1. SrAl2(P2O7)2 in P-1: r2SCAN C44 69.8 GPa, C55 67.8 GPa, C66 43.9 GPa, C14 6.4 GPa, C15 -17.1 GPa, C16 17.7 GPa
2. MgNiCoF6 in P-31c, #163: r2SCAN+U C11 185 GPa, C12 88.2 GPa, C13 85.3 GPa, C33 129 GPa, C44 65.1 GPa, C15 -0.7 GPa
3. BaPdO(AsO4) in C2/c: r2SCAN C11 77.2 GPa, C12 32.8 GPa, C13 32.3 GPa, C22 162 GPa, C23 58.9 GPa, C33 205 GPa
4. Mg2Pd5As in Pbam: r2SCAN C11 201 GPa, C12 89.4 GPa, C13 114 GPa, C22 225 GPa, C23 108 GPa, C33 187 GPa
5. CsFe3(SeO3)2F6 in P-3m1: r2SCAN+U C11 153 GPa, C12 57.6 GPa, C13 23.6 GPa, C33 36.7 GPa, C44 17.3 GPa, C14 4.4 GPa
6. SmAu2Al2 in P4/nmm, #129: r2SCAN C11 171 GPa, C12 64.7 GPa, C13 92.8 GPa, C33 160 GPa, C44 48.7 GPa, C66 34.0 GPa
7. Cu8Ga2Al in C2/m, #12: r2SCAN C11 215 GPa, C12 136 GPa, C13 78.5 GPa, C22 170 GPa, C23 137 GPa, C33 227 GPa
8. Na3TlO2 in Pnma, #62: r2SCAN C11 81.1 GPa, C12 25.7 GPa, C13 25.8 GPa, C22 80.6 GPa, C23 24.2 GPa, C33 69.2 GPa